crystal; space group; method; remark; alloy formation enthalpy from the P63/mmc parent compounds Nb₂Mn₃Al and Nb₂Fe₃Al [meV per atom]
AlFe₂MnNb₂; Cmcm, no. 63; MS1; doubtful: it includes the strain energy of another functional's geometry; -29.57